Calculated properties

Pd₃Cu₅ [Cmmm], uniaxially strained by +0.8% along [001]
functional: r2SCAN
E(ε) − E(0): 0.173 meV atom⁻¹
uniaxial stress (tension positive): 0.512 GPa

Ca2MgGa3 [R-3m]
functional: r2SCAN+D3(BJ)-ATM
mean density of states in a window of roughly ±0.2 eV centred on E_F: 0.421 states/eV per atom

Ag₂HgGeSSe₃ [Cm], +1% equibiaxial strain in (001)
functional: PBEsol
lowest Γ-point phonon frequency excluding acoustic modes (imaginary reported as negative): 20.54 cm⁻¹

CuAu-ordered CuInS₂
functional: BEEF-vdW
lowest Γ-point phonon frequency excluding acoustic modes (imaginary reported as negative): 63.80 cm⁻¹